[DFT-PBEsol] CoNi5Zn6(010) surface (space group Cmmm, orthorhombic), film 11.6 angstroms in thickness: surface energy γ = 1.91 J/m^2
[HSE12s] YSc2S3(11-20) surface (space group P-3m1, trigonal), film 5.6 angstroms in thickness (remark: doubtful: it includes the strain energy of another functional's geometry): surface energy γ = 1.03 J/m^2
[BLYP] Hf5In3(110) surface (space group P4/mmm, tetragonal), film 8.7 angstroms in thickness (remark: doubtful: it includes the strain energy of another functional's geometry): surface energy γ = 1.13 J/m^2
[DFT-PBEsol] Sr7Ca3 (space group P-1), (100) surface, 11.1 Å film: surface energy γ = 0.47 J/m^2
[PBEsol+D3] La2OS2 (space group Cmc21), (010) surface, 15.3 Å film (remark: doubtful: it includes the strain energy of another functional's geometry): surface energy γ = 1.10 J/m^2
[r2SCAN+rVV10] Ta8Ni (space group I4/mmm), (110) surface, 13.5 Å film: surface energy γ = 3.08 J/m^2
[DFT-r2SCAN] WN2(11-20) surface (space group P6422, hexagonal), film 6.8 angstroms in thickness: surface energy γ = 2.70 J/m^2
[DFT-r2SCAN] Ni5Cu4(001) surface (space group I4/mmm, tetragonal), film 5.2 angstroms in thickness: surface energy γ = 2.18 J/m^2